With rev-vdW-DF2, we obtain for the surface reaction RuO2_ads → RuO_ads + O_ads on Ru(0001) with 5.9 × 10¹⁴ cm⁻² of preadsorbed I (A = 1.02 nm²) (remark: this method missed its lab check on clean surfaces' barriers; the barrier may be too high, as the path starts above the reactants' lowest state; any barrier to entering the layer is left out) an apparent activation energy relative to the gas-phase reactant of -3.64 eV.